amorphous HfO2 with 6.7 OH/nm², reaction C7H18NO3Si* + H* → C7H19NO3Si at a full inhibitor layer of (3-aminopropyl)triethoxysilane (bound by APTES + H* → SiC7H18NO2* + C2H6O; 1.7 per nm²), 1.19 nm² of surface per supercell / transition-state theory on HSE06-D3(BJ)//r2SCAN+rVV10 (remark: r2SCAN+rVV10 missed its lab check on layers' densities and losses; one patch of a glass that a learned potential made; the reference surface relaxed to a lower form) / forward Arrhenius activation energy at 250 °C 1.22 eV / lg(k_forward/s⁻¹) at 250 °C 1.5 / log10(k_rev/s⁻¹) at 250 °C 12.5 / activation energy from the local Arrhenius slope for gaseous product desorption at 250 °C 2.86 eV / log10 of the rate coefficient for desorption of the gaseous product in s⁻¹ at 250 °C -5.1